Computed values

With r²SCAN with HSE06 band edges, we obtain for ReO3 on SiGe(001) (remark: this method failed its lab check) a Schottky barrier Φn of 0.94 eV and a Schottky barrier Φp of 0.09 eV.